Calculated properties

ωB97M-V//ωB97X-D3(BJ) predicts that the gas-phase protolysis Ru(EtCp)2 + HI → Ru(EtCp)I + EtCpH (EtCpH: 1-ethylcyclopentadiene) (remark: this method missed its lab check on transition metals' reaction enthalpies) has a reaction enthalpy at 298 K of 174.2 kJ/mol, a Gibbs energy of reaction at 100 °C and 1 bar of 145.6 kJ/mol, a Gibbs energy of reaction at 200 °C and 1 bar of 138.3 kJ/mol, a Gibbs energy of reaction at 300 °C and 1 bar of 131.2 kJ/mol and a Gibbs energy of reaction at 400 °C and 1 bar of 124.3 kJ/mol.

HSE06-D3(BJ)//r2SCAN+rVV10 gives MoO2Cl2 adsorbed on a full inhibitor layer of acetylacetone (enol) (bound by Hacac + OH* → C5H7O2* + H2O; 3.3 per nm²) on amorphous HfO2 with 6.7 OH per nm² (1.19 nm² cell) (remark: not checked against measurements; one patch of a glass that a learned potential made) a molecular adsorption energy (negative if bound) of -0.79 eV.

r2SCAN+rVV10 predicts that the reaction O-H* + Ru(tmm)(CO)3 → O-Ru(CO)3(tmm·H)* (Ru(tmm)(CO)3 = tricarbonyl(trimethylenemethane)ruthenium) at a full inhibitor layer of acetic acid (bound by AcOH + OH* → C2H3O2* + H2O; 3.4 per nm²) on a-WO₃ surface (4.1 OH nm⁻²) representing the native oxide of tungsten (slab cell with a surface area of 1.46 nm²) (remark: an unconfirmed saddle; one patch of a glass that a learned potential made) has a Bader charge of the reacting O atom at the transition state of -1.14 e, a Bader charge of the reacting H atom at the transition state of 0.41 e, a Bader charge of the reacting Ru atom at the transition state of 0.94 e and a Bader charge of the reacting C atom at the transition state of -0.28 e.

PBE0-D3(BJ)//ωB97X-D3(BJ) predicts that the gas-phase dissociative electron attachment e⁻ + SnMe3(OMe) → SnMe3⁻ + OCH3 (remark: not checked against measurements) has a thermochemical threshold energy at 0 K of 1.83 eV.

transition-state theory on optB88-vdW//r2SCAN+rVV10 predicts that HfCl4 adsorbed on a full inhibitor layer of bis(dimethylamino)dimethylsilane (bound by SiMe2(NMe2)2 + H* → SiC4H12N* + C2H7N; 2.0 per nm²), less one molecule per cell, on amorphous TiO2 with 4.1 OH per nm² (1.46 nm² cell) (remark: not checked against measurements; one patch of a glass that a learned potential made; with estimated vibrations) has a Arrhenius activation energy of molecular desorption (250 °C) of 1.81 eV, a log10 of the rate constant of molecular desorption in s⁻¹ (150 °C) of -3.7, a log10 of the rate constant of molecular desorption in s⁻¹ (250 °C) of 0.4 and a log10 of the rate constant of molecular desorption in s⁻¹ (350 °C) of 3.2.

harmonic transition-state theory on RPBE//rev-vdW-DF2 gives *AlI₃ → *AlI₂ + *I over Mo(111) (remark: it probably has a faster way to split) a log10 of the forward rate constant in s⁻¹ (200 °C) of 11.6, a log10 of the forward rate constant in s⁻¹ (300 °C) of 11.7, a log10 of the forward rate constant in s⁻¹ (400 °C) of 11.8, a log10 of the backward rate constant in s⁻¹ (300 °C, per site at unit coverages) of 6.4 and a log10 of the reaction probability per collision from the gas (300 °C) of 0.0.

rev-vdW-DF2//r2SCAN+rVV10 gives the reaction Al(NH3)* + 3 F* → Al vacancy + AlF3(NH3)(g) at a top Al atom (originally bonded to 5 F) on α-AlF3(01-12) at its fivefold site (1.92 nm² cell) (remark: not checked against measurements) a desorption energy of the etch product of 5.35 eV.

optB88-vdW//rev-vdW-DF2 predicts that AlHF adsorbed on Ru(0001) (remark: the same calculation in rev-vdW-DF2 missed its lab check) has a formation energy (against Al(s) and HF(g)) of -3.49 eV.